Simulation summary

With r²SCAN, we obtain for Cu2InSn in Pmm2 a reflectance at 450 nm of 75 %, a reflectance at 550 nm of 76 %, a reflectance at 633 nm of 75 % and a reflectance at 650 nm of 75 %.